When a freestanding sheet of Pt<sub>4</sub>SSe<sub>7</sub> [Pm] (1L nanosheet) is calculated with PBE+D3(BJ), the formation energy is -0.23 eV/atom. We ran PBE+D3(BJ) on P<sub>Se</sub> in SnSSe [P-3m1] (at a (0001) biaxial strain of -0.8% (ordered structure's axes), site fraction 1/8) and found that its lattice constant a is 3.725 Å, its lattice constant c is 11.87 Å, its mean distance from the doped site to its 3 nearest neighbours is 2.638 Å and its change in volume per atom is -0.258 %. When V<sub>O</sub><sup>×</sup> in rutile hafnium oxide [P4<sub>2</sub>/mnm] (O-rich case, periodic cell with 24 atoms) is calculated with PBEsol, the formation energy is 7.14 eV. When intermetallic Ni<sub>4</sub>Mn<sub>3</sub>Al [Im-3m] is calculated with SevenNet-l3i5 (machine-learned potential), the bulk modulus is 162 GPa. We ran PET-OMAD-S (machine-learned potential) on the (001) surface of rock-salt TiN [Fm-3m] (14.7 Å film) and found that its surface energy is 1.36 J/m2. We ran PBEsol on O<sub>N</sub> (next to 4 In, 1 Sc and 1 Y) in YScInN<sub>3</sub> (yttrium scandium indium nitride) [I4mm] (3.7% O doping) and found that its lattice constant a is 3.319 Å, its lattice constant c is 13.91 Å, its mean distance from the doped site to its 6 nearest neighbours is 2.387 Å and its change in volume per atom is -0.097 %. When Hf<sub>Al</sub><sup>×</sup> (site 2 of 4) in Al<sub>4</sub>HfZrC<sub>5</sub> (aluminum hafnium zirconium carbide) [R3m] (33-atom cell, chemical potentials of the pure elements) is calculated with r2SCAN, the formation energy is -0.53 eV. When a (100) slab of MnP-type nickel germanide (t<sub>film</sub> = 5.3 Å) is calculated with PBE, the work function is 4.37 eV. When a (110) thin film of indium antimonide (thickness of about 9 Å, with substitution of the outermost Sb by P) is calculated with PBE, the mean distance to the nearest neighbour is 2.674 Å, the height between the outermost atoms is 6.846 Å and the distance from a replaced site to the nearest atom of the rest of the film is 2.579 Å. When a (100) slab of monoclinic cobalt monogermanide (t<sub>film</sub> = 17.0 Å) is calculated with PBE (remark: doubtful: it includes the strain energy of another functional's geometry), the surface energy is 1.68 J/m2. When ZnCd3S2Se2 [Pm] is calculated with PBEsol (remark: doubtful: it includes the strain energy of another functional's geometry), the formation energy is -0.59 eV/atom. When HfTaC<sub>2</sub> (hafnium tantalum carbide) [R-3m] is calculated with PBEsol, the formation energy is -0.89 eV/atom. We ran r2SCAN on a sheet of Sn2WCrS8 [Pmm2] (1 layer) and found that its density of states within about 0.2 eV of the Fermi level is 0.392 states/eV per atom. When a (0001) slab of CrSi2-type tantalum digermanide (t<sub>film</sub> = 6.7 Å) is calculated with PBE, the work function is 4.28 eV. When Mg6SnPbO2 [I4/mmm] is calculated with PBE, the density of states within about 0.4 eV of the Fermi level is 0.146 states/eV per atom. We ran PBEsol on Cs<sub>K</sub> (20-fold site) in NaK<sub>3</sub>S<sub>2</sub>O<sub>8</sub> [P-3m1] (sublattice concentration 1/9) and found that its lattice constant a is 5.717 Å, its lattice constant c is 7.402 Å, its mean distance from the doped site to its nearest neighbour is 2.779 Å and its change in volume per atom is 3.256 %. When a (100) slab of Si<sub>5</sub>C [Imm2] (t<sub>film</sub> = 7.1 Å) is calculated with PBEsol, the surface energy is 1.41 J/m2. We ran PBE on InGaAsSb [R3m] and found that its lattice constant a is 4.383 Å and its lattice constant c is 21.67 Å. When a (11-20) slab of WC-type vanadium nitride (t<sub>film</sub> = 5.4 Å) is calculated with PET-OMat-S (machine-learned potential), the surface energy is 3.03 J/m2. When WZ gallium arsenide is calculated with PBEsol, the calculated smallest direct gap is 0.387 eV. In the lab, GaAs (F-43m) shows a band gap of 1.42 eV (300 K, bulk). We ran PBEsol on a (001) slab of LuAgSe<sub>2</sub> (lutetium silver selenide) [P2<sub>1</sub>2<sub>1</sub>2<sub>1</sub>] (t<sub>film</sub> = 6.7 Å) and found that its calculated smallest direct gap is 2.273 eV. When Bi<sub>Sn</sub> in TiSnSe<sub>4</sub> (titanium tin selenide) [P3m1] (sublattice concentration 1/4) is calculated with PBE+D3(BJ), the lattice constant a is 3.707 Å, the lattice constant c is 11.99 Å, the mean distance from the doped site to its 6 nearest neighbours is 2.806 Å and the change in volume per atom is 1.085 %. When a (100) slab of TiCs<sub>2</sub>BrICl<sub>4</sub> [I4mm] (t<sub>film</sub> = 11.1 Å) is calculated with LDA, the ionization potential is 6.31 eV. When Al<sub>Sc</sub><sup>×</sup> (site 2 of 3) in Sc<sub>2</sub>AlN<sub>3</sub> (scandium aluminum nitride) [P2/m] (24-atom cell, chemical potentials of the pure elements) is calculated with PBE, the formation energy is 1.58 eV. We ran r2SCAN on a neutral P vacancy (site 1 of 2) in Al5P4As [Cm] (30-atom cell, from the pure elements) and found that its formation energy is 4.75 eV. When V<sub>In</sub><sup>×</sup> in AlIn<sub>2</sub>PAs<sub>2</sub> [Cm] (30-atom cell, chemical potentials of the pure elements) is calculated with MACE-MPA-0 (machine-learned potential), the formation energy is 2.48 eV. We ran PBE0@PBE on a sheet of NaGeI3 [P21/m] (2 layers) and found that its calculated smallest direct gap is 4.164 eV. We ran r2SCAN on N<sub>i</sub><sup>×</sup> in WTaN<sub>2</sub> (tungsten tantalum nitride) [P-6m2] (36-atom cell, chemical potentials of the pure elements) and found that its formation energy is 3.41 eV. We ran vdW-DF-cx on a (001) slab of rock-salt zinc oxide (t<sub>film</sub> = 6.4 Å) and found that its electron affinity is 3.88 eV. As measured, ZnO (wurtzite, P63mc) has an electron affinity of 4.57 eV (298 K). When Zr<sub>i</sub><sup>×</sup> in ZrTiSi<sub>2</sub> (zirconium titanium silicide) [Pmn2<sub>1</sub>] (supercell size: 32 atoms) is calculated with PBEsol, the density of states within about 0.4 eV of the Fermi level is 0.395 states/eV per atom. We ran PET-MAD-S 1.6 (machine-learned potential) on Sc<sub>Hf</sub> in intermetallic HfZr [P-6m2] (sublattice concentration 1/18) and found that its substitution energy is -0.08 eV. When D022 niobium trialuminide is calculated with PET-OMAD-S (machine-learned potential), the formation energy is -0.42 eV/atom.